DFT results

| Crystal | Symmetry | System | Method | Remark | Result |
|---|---|---|---|---|---|
| ScBa3Te5 | P63/mcm | n-type carriers | HSE06+SOC | - | thermopower S with 1e+18 carriers/cm³ at 600 K 1 μV K⁻¹; thermopower S with 1e+19 carriers/cm³ at 600 K 1 μV K⁻¹; thermopower S with 1e+20 carriers/cm³ at 600 K 3 μV K⁻¹; thermopower S with 1e+21 carriers/cm³ at 600 K 13 μV K⁻¹ |
| ScTlS2 | P63/mmc | p-type carriers | HSE06+SOC | - | thermopower S with 1e+18 carriers/cm³ at 900 K 525 μV K⁻¹; thermopower S with 1e+19 carriers/cm³ at 900 K 329 μV K⁻¹; thermopower S with 1e+20 carriers/cm³ at 900 K 147 μV K⁻¹ |
| WTa12O33 | C2 | - | DFT-r2SCAN | - | E_f -3.0 eV atom⁻¹ |
| InMnAgTe3 | Cm | - | r2SCAN+rVV10 and PBEsol+U | - | high-frequency dielectric constant 9.84; ionic contribution to the dielectric constant 2.32; n 3.14; Δn 0.034; sub-bandgap reflectance 0.267; high-frequency polarizability α∞ 34.8 Å³ per formula unit |
| TiCu2Ag2S4 | I-42m | p-type carriers | r2SCAN+SOC | - | maximum power factor divided by relaxation time at 300 K 10 ×10¹⁰ W/(m K² s); maximum power factor divided by relaxation time at 600 K 23 ×10¹⁰ W/(m K² s); maximum power factor divided by relaxation time at 900 K 31 ×10¹⁰ W/(m K² s) |
| Ir2ZnS4 | Fd-3m | at 600 K | DFT-r2SCAN | - | phonon frequency at 50% of cumulative κ_lat (grain size 100 nm) 73 cm^-1; phonon frequency at 90% of cumulative κ_lat (grain size 100 nm) 141 cm^-1 |
| CuBaTe2O7 | Ama2 | - | DFT-r2SCAN | - | square root of the a-axis mean-square displacement of Te at 298 K 0.064 Å; rms displacement of Te along the b axis at 298 K 0.073 Å; root mean square atomic displacement (Te, ∥ c, 298 K) 0.062 Å; square root of the a-axis mean-square displacement of O at 298 K 0.089 Å; rms displacement of O along the b axis at 298 K 0.103 Å; root mean square atomic displacement (O, ∥ c, 298 K) 0.079 Å |
| P2TeSe6 | R3 | - | r2SCAN+rVV10 and r2SCAN | - | elastic constant C15 -4.9 GPa |
| In2AuCuSe4 | I-42m | p-type carriers | r2SCAN+SOC | The undoped crystal's own electrons and holes change the coefficient by 10 μV/K or more up to 10¹⁹ per cm³ at 300 K, up to 10²⁰ at 600 K and up to 10²⁰ at 900 K, and the second set's often at heavier doping and lower temperature too. Those values, of which some even have their sign reversed, hang on the gap, and on giving electrons and holes the same relaxation time. r2SCAN usually makes a gap too narrow. HSE06 gives these bands a gap of 0.22 eV | thermopower S with 1e+18 carriers/cm³ at 300 K -30 μV K⁻¹; thermopower S with 1e+19 carriers/cm³ at 300 K 96 μV K⁻¹; thermopower S with 1e+20 carriers/cm³ at 300 K 159 μV K⁻¹; thermopower S with 1e+21 carriers/cm³ at 300 K 56 μV K⁻¹ |
| Ta4Ca3O12F2 | R-3m | - | DFT-r2SCAN | - | strongest infrared line wavenumber 333 cm^-1; IR intensity of the most intense mode 8557 km/mol; total integrated IR intensity 32336 km/mol; highest polar LO phonon frequency 787 cm^-1 |
| Bi3(TeO6)(BO3) | P63 | - | DFT-r2SCAN | - | electron polaron coupling constant α 2.19; polaron binding energy for electrons 118 meV; m*_pol (electron) 0.89 m₀; dimensionless Fröhlich hole–phonon coupling constant 2.92; binding energy of the hole polaron 160 meV; m_pol (holes) 2.0 m₀ |
| CuBiP2Se6 | R-3 | - | r2SCAN+rVV10 | - | F_vib including zero-point energy at 50 K 31 meV atom⁻¹; F_vib including zero-point energy at 100 K 25 meV atom⁻¹; F_vib including zero-point energy at 200 K 1 meV atom⁻¹; F_vib including zero-point energy at 298 K -33 meV atom⁻¹; F_vib including zero-point energy at 600 K -180 meV atom⁻¹; F_vib including zero-point energy at 1000 K -433 meV atom⁻¹ |